First-principles data

## Ba4CuAgAu2O8 in I4/mmm, no. 139
GAM results
cell volume per atom: 19.3 Å³ per atom

## HfTiRh2Si2 in Pmn2_1, no. 31
r2SCAN+SOC results
cell volume per atom: 15.0 Å³ per atom

## BaMg6Ag3Au in P-6m2, no. 187
DFT-PBEsol results
cell volume per atom: 22.0 Å³ per atom

## MoW5Ir4Ni2 in Cm, no. 8
DFT-r2SCAN results
cell volume per atom: 14.4 Å³ per atom

## Pb3CdS4 in Imm2, no. 44
DFT-HSE06 results
cell volume per atom: 26.1 Å³ per atom

## Zn2ZrTiSn2O10 in Cm, no. 8
DFT-r2SCAN results
cell volume per atom: 12.8 Å³ per atom

## PbRuTeO6 in P312, no. 149
MACE-MPA-0 (machine-learned potential) results
cell volume per atom: 14.9 Å³ per atom

## InSnBr3 in R-3, no. 148
MACE-MPA-0 (machine-learned potential) results
cell volume per atom: 41.4 Å³ per atom

## Sr2GeO4 in P2_1/m, no. 11
DFT-r2SCAN results
cell volume per atom: 15.8 Å³ per atom

## Y2ZnAuAl4 in Pm, no. 6
DFT-r2SCAN results
cell volume per atom: 19.2 Å³ per atom

## Mg2Pd3Sn in P-3m1, no. 164
PET-MAD-S 1.6 (machine-learned potential) results
cell volume per atom: 16.4 Å³ per atom

## Y2Pt6P in R-3m, no. 166
DFT-PBEsol results
cell volume per atom: 17.1 Å³ per atom